First-principles data

Within TPSS, Al replacing Sn (AlSn) (4-fold site) in SnCSi [No. 156] (1 in 8) (remark: doubtful: it includes the strain energy of another functional's geometry) is found to have a ΔE_sub of -1.32 eV. In substituting for Si in Ge5Si [P3m1] (1 in 4) was studied in revPBE (remark: doubtful: it includes the strain energy of another functional's geometry), where its ΔE_sub equals 0.59 eV. Cd replacing Li (CdLi) in LiHg3 [No. 194] (under +1.2% of biaxial strain in the (0001) plane, 1 in 6) was studied in r2SCAN (remark: doubtful: it includes the strain energy of another functional's geometry), where its ΔE_sub equals 0.98 eV. Within PET-MAD-S 1.6 (machine-learned potential), Sb replacing Te (SbTe) in CuBiOTe [No. 129] (1 in 8) is found to have a ΔE_sub of 0.82 eV. Ge replacing Si (GeSi) (site 1 of 4) in Ti3IrSi4 [No. 6] (1 in 16) was studied in PBEsol, where its ΔE_sub equals 0.47 eV. Within PET-OMat-S (machine-learned potential), Zn substituting for Au in Na3AuS2 [R-3c] (1 in 4) is found to have a ΔE_sub of 0.93 eV. Within PBEsol, Hf substituting for Sc (site 1 of 2) in ScAlN2 [P-3m1] (1 in 12) (remark: doubtful: it includes the strain energy of another functional's geometry) is found to have a ΔE_sub of -0.34 eV. Cd replacing Al (CdAl) (site 3 of 3) in CoAg2Al3 [No. 156] (1 in 12) was studied in PBE, where its ΔE_sub equals 1.13 eV. Cd replacing Li (CdLi) in KLiTe [No. 129] (under +1.5% of biaxial strain in the (001) plane, 1 in 8) was studied in SevenNet-l3i5 (machine-learned potential), where its ΔE_sub equals 0.98 eV. Te substituting for S in HfSnSSe3 [P3m1] (1 in 4) was studied in r2SCAN+D3(BJ), where its ΔE_sub equals 0.77 eV. Within MACE-MPA-0 (machine-learned potential), Ag replacing Zn (AgZn) in Mg3ZnS4 [No. 221] (1 in 4) is found to have a ΔE_sub of 1.14 eV. Si replacing Sb (SiSb) in In3AsSb2 [No. 8] (under +2.25% of biaxial strain in the (001) plane, 1 in 10) was studied in SevenNet-0 (machine-learned potential), where its ΔE_sub equals 0.82 eV. Cd replacing Al (CdAl) (site 2 of 2) in InGaAl2O6 [No. 146] (1 in 8) was studied in PBE, where its ΔE_sub equals 7.11 eV. Y replacing Hf (YHf) in AgHf2Sb3 [No. 115] (1 in 8) was studied in PBE (remark: doubtful: it includes the strain energy of another functional's geometry), where its ΔE_sub equals -0.86 eV. P replacing S (PS) in stannite copper cadmium tin sulfide [No. 121] (1 in 16) was studied in PBE, where its ΔE_sub equals 1.05 eV. Within PBEsol, Cl substituting for Se (site 2 of 4) in Cd3Hg3S2Se4 [P3m1] (1 in 12) (remark: doubtful: it includes the strain energy of another functional's geometry) is found to have a ΔE_sub of -0.18 eV.